Calculated properties

[hybrid DFT (HSE06)] HfZrO4 [Pc], Sr on Hf's site next to Ti on Hf's site, polar orthorhombic phase, Hf and Zr in alternate (001) planes, charge -1, spin 1/2, about C1 symmetry, nucleus: Sr with 8 O at 2.33 to 3.02 Å, part of the defect, 2.33 Å from the atom with the most spin (remark: this charge is never the stable one; the isotropic part lacks core polarization): isotropic ⁸⁷Sr hyperfine coupling constant = -19.4 MHz, b(⁸⁷Sr) (hyperfine convention A∥ = a + 2b) = -6.75 MHz
[r2SCAN on HSE06 geometries] hexagonal La₂O₃, fluorine-for-oxygen substitution adjacent to a strontium-for-lanthanum substitution, charge +1, spin 1/2, on the O site with 6 La at a mean 2.73 Å, about C1 symmetry, nucleus: Sr with 6 O at 2.38 to 2.83 Å and 1 F at 2.82 Å, part of the defect, 2.83 Å from the atom with the most spin (remark: a lower, rearranged state exists; the isotropic part lacks core polarization): isotropic ⁸⁷Sr hyperfine coupling constant = 5.05 MHz, b(⁸⁷Sr) (hyperfine convention A∥ = a + 2b) = -0.60 MHz